transition-state theory on r²SCAN+rVV10 gives the reaction La-O + CH3OH → La-OCH3 + H-O of one molecule with one La-O bond in LaAlO3 in non-crystalline form (for one 2.33 Å La–O linkage taken as typical, its attacked La having 7 bonds to O and its outgoing O having 1 to Al and 2 to La, at 98° and 131° to the linkage) (remark: not checked against measurements; a learned potential made the glass; other bonds change too; the search is unsure in glasses with a metal; the attacked bond doesn't fully break; includes a lasting rearrangement of the glass; a higher saddle may lie on the way; no tunnelling or back reaction) a log₁₀ of the pseudo-first-order rate constant per bond in s⁻¹, in equilibrium with gas at 1 bar and 400 °C of -11.1 and a log₁₀ of the pseudo-first-order rate constant per bond in s⁻¹, in equilibrium with gas at 1 bar and 900 °C of -5.2.
LAK on r²SCAN geometries predicts that an In atom (bonded to 5 O; 3.87 Å from the defect) at an O vacancy holding one H (charge -1; as H on metal; the missing O was bonded to 2 In, 1 Ga and 1 Zn; nearest metals In at 2.1 Å, Zn at 2.1 Å, Ga at 2.3 Å, In at 2.9 Å and Ga at 3.4 Å) in non-crystalline In–Ga–Zn oxide with [In]:[Ga]:[Zn] = 2:3:1 (remark: such values missed their lab check, which had only other elements; a learned potential made the glass; it may ionize in a larger cell; metals trap two of the electrons, and in HSE06 such forms are almost never as stable as charge +1) has a ¹¹⁵In quadrupolar coupling constant C_Q of 192 MHz.
DFT-HSE06 predicts that Be on Ga's site next to F on O's site in beta-Ga2O3 (space group C2/m) (charge +1, spin 1/2, on the Ga site with 4 O at a mean 1.84 Å and the O site with 3 Ga at a mean 1.91 Å, about C1 symmetry, nucleus: Ga with 4 O at 1.81 to 1.93 Å, 1.93 Å from the atom with the most spin) (remark: the isotropic part lacks core polarization) has an A_iso(⁶⁹Ga) of -67.8 MHz and a Ga-69 dipolar hyperfine constant A_dip (A∥ = A_iso + 2A_dip) of -1.24 MHz.
harmonic transition-state theory on rev-vdW-DF2 gives the reaction AlH3(N(CH3)3)* → AlH2(N(CH3)3)* + H* on Ir(111) precovered with 1.9 hfac per nm² (1.61 nm² cell, hfac: hexafluoroacetylacetonate) (remark: this method missed its lab check on clean surfaces' barriers; it may split as it lands; may be too fast, as any rise to the separated fragments isn't counted) a log10 of the forward rate constant in s⁻¹ at 200 °C of 12.1, a log10 of the forward rate constant in s⁻¹ at 300 °C of 12.3 and a log10 of the forward rate constant in s⁻¹ at 400 °C of 12.5.
r²SCAN+rVV10 predicts that the etch step (*Ge)GeBr3 + Br(g) → *Ge• + GeBr4(g) (Br• breaking the last Ge-Ge back bond; once the site has reacted with 2 HBr) on Ge(100)-(2×1) passivated with one H per dimer atom (two per dimer) (1.28 nm² slab cell) (remark: its electronic state is in doubt; without the halogen atom's spin-orbit coupling) has a zero-point vibrational energy correction to the TS energy, with separated reactants as the zero of energy of 0.00 eV.
r²SCAN on r²SCAN+rVV10 geometries predicts that a surface Hf atom (bonded to 6 O, and to N of the adsorbate; 0.9 Å below the adsorbate-free surface's top heavy atom; one of 2 alike) beside the adsorbed product of the step SiH(NMe2)3 → SiH(NMe2)2* + NMe2* on clean monoclinic HfO2(-111) surface (adsorbed at an areal density of 0.76/nm²) (remark: the product may have lower forms) has a ground-state q_Bader(Hf) of 2.63 e and a QTAIM charge of Hf in the presence of the core hole, including the hole's charge of 2.75 e.
DD-RSH-CAM + a hydrogenic model with r²SCAN's band mass gives the Ag interstitial in ordered Mg0.25Zn0.75Se (space group P-43m) (ordered alloy) (remark: a lower state may be missing; less sure for a partly filled d or f shell; this method missed its lab check) a charge-state transition level (+1/0) referenced to the VBM of 3.34 eV and a charge-state transition level (+1/0) under the CBM of 0.03 eV.
r²SCAN molecular dynamics gives the recoil ejection of SiBr from the surface of H-passivated Si(100)-2×1 (one H on every dimer atom) after H-to-Br exchange at an areal density of 6.8 nm⁻² (center-of-mass impulse on SiBr along the outward normal, with its Si atom 2.10 Å below the highest atom and 3 Si-Si bonds to the substrate, cell area 1.18 nm², T = 0 K) (remark: this method missed its lab check on differences between elements' cohesive energies; a weaker kick already tears the group apart; the threshold for a recoil of one of its atoms alone could be quite different) a minimum recoil kinetic energy needed to escape the surface of 16.0 eV and a threshold recoil energy as a multiple of the removal energy without relaxation of 2.60.
ωB97M-V/C-PCM//B3LYP-D4 predicts that Si–O bond cleavage by H3PO4 in the low-k organosilicate cluster model Si(CH3)F2-OSiH3 in aqueous solution (3 extra explicit H2O, [etchant] = 1 M, associative pathway) (remark: this method missed its lab check) has a relative Gibbs energy of the pre-reactive complex (25 °C, separated reactants as zero) of 39.3 kJ/mol, a free energy of the Si–O bond-forming transition state TS1 relative to the isolated reactants at 25 °C of 53.5 kJ/mol, a Gibbs free energy at 25 °C of adduct intermediate Int1 referenced to the infinitely separated reactants of 48.6 kJ/mol, a ΔG of TS2 vs. separated reactants (H transfer, 25 °C) of 71.2 kJ/mol, a ΔG(separated reactants → adduct Int2) at 25 °C of 63.4 kJ/mol and a free energy of the product complex with respect to the isolated reactants at 25 °C of 38.6 kJ/mol.
HSE06 ΔSCF on r²SCAN geometries gives an O atom (of a hydroxyl; neighbours In at 2.15 Å (which has 5 O), In at 2.38 Å (4 O); H at 0.968 Å; 0.97 Å from the defect) at interstitial H (charge -1; as a hydroxyl; nearest metals In at 2.8 Å, In at 2.8 Å, In at 3.0 Å, In at 3.0 Å and In at 3.2 Å) in amorphous In-Ga-O with In:Ga = 2:1 (remark: a learned potential made the glass; metals trap two of the electrons, and in HSE06 such forms are almost never as stable as charge +1; includes a lasting rearrangement of the glass; without the cell's charged background, about 0.2 eV higher per unit of positive charge) a XPS chemical shift ΔEb of the O 1s level relative to its mean in the defect-free film of 0.49 eV.
binary-encounter-Bethe (BEB) theory on G0W0 levels//ωB97X-D3(BJ) gives gaseous Ru(CO)4(PF3) (name: tetracarbonyl(trifluorophosphine)ruthenium) (remark: not checked against measurements) a total electron ionization cross section at 70 eV of 22.3 Å², a total electron ionization cross section at 100 eV of 23.0 Å², a total electron ionization cross section at 200 eV of 19.9 Å², a total electron ionization cross section at 500 eV of 12.6 Å² and a total electron ionization cross section at 1000 eV of 7.86 Å².
r²SCAN+rVV10//rev-vdW-DF2 predicts that the reaction H2O* + F* → HF* + OH* on Rh(111) precovered with 11.9 F per nm² (1.01 nm² cell) (remark: the same calculation in rev-vdW-DF2 missed its lab check on clean surfaces' barriers; the barrier may be too low, as DFT didn't follow the whole path; the slab's lower magnetic state isn't used; it binds differently on the clean surface) has an ETS(covered) − ETS(clean), both relative to the gas phase of 1.04 eV.